[transition-state theory on r2SCAN+rVV10] a-Si3N4 with 4.3 NH2/nm² and 4.3 NH/nm², reaction N-H* + SnCl4 → N-SnCl3* + HCl, 1.16 nm² supercell, gas pressure 10 Pa (remark: not checked against measurements; its edge-sharing tetrahedra may be unusually reactive; one patch of a glass that a learned potential made; the slab has a lower form): Arrhenius activation energy for desorption of the gaseous product at 250 °C = 0.34 eV, log10 of the attempt frequency for desorption of the volatile product in s⁻¹ at 250 °C = 14.8, log10[k_des(product) (s⁻¹)] at 250 °C = 11.6
[transition-state theory on ωB97M-V//r2SCAN+rVV10] a-SiO2 (4.1 OH/nm²), reaction OH* + BuPO3H2 → O2P(OH)Bu* + H2O (BuPO3H2 = butylphosphonic acid), 1.45 nm² supercell, gas pressure 10 Pa (remark: not checked against measurements; one patch of a glass that a learned potential made; the slab has a lower form): Arrhenius activation energy for desorption of the gaseous product at 250 °C = 0.30 eV, log10[k_des(product) (s⁻¹)] at 250 °C = 12.7